{"formula": "zinc-blende GeSi", "case": "Ir incorporated on the Si sublattice", "xc": "DD-RSH-CAM", "shortest Ir–Ge bond length, q = +1 [Å]": 2.40, "off-center displacement of Ir (charge state +1) [Å]": 0.08, "shortest Ir–Ge bond length, q = -1 [Å]": 2.33, "off-center displacement of Ir (charge state -1) [Å]": 0.28}